| Formula | Symmetry | Method | Remark | Energy of mixing ΔE_mix (reference states: Fe₃Pd₅ and Fe₃Ni₅, both in space group Cmmm) [meV atom⁻¹] |
|---|---|---|---|---|
| Fe₃Ni₂Pd₃ | Cmmm, #65 | LAK | doubtful: it includes the strain energy of another functional's geometry | 32.32 |
| Fe₃Ni₃Pd₂ | Cmmm, #65 | LAK | doubtful: it includes the strain energy of another functional's geometry | 32.31 |
| Fe3Ni4Pd | Cmmm | PBEsol | - | 17.88 |